Simulation summary

When a free-standing (011) film of 8 cation layers cut from non-polar orthorhombic (Pbcn) Hf0.5Zr0.5O2 (indexed on a 4.9 × 5.7 × 5.2 Å cell, Hf and Zr in alternate planes, with 2 H2O taken up on each face per 38 Å² cell) is calculated with r²SCAN+rVV10 (remark: not checked against measurements; it may have no barrier to the lower form; sensitive to the arrangement of H; only metastable; the k-mesh can miss a band edge), the E_vac − E_CBM(bulk) at the surface with the higher vacuum level is 2.15 eV and the EA (bulk band edge, lower-vacuum-level surface) is 2.03 eV.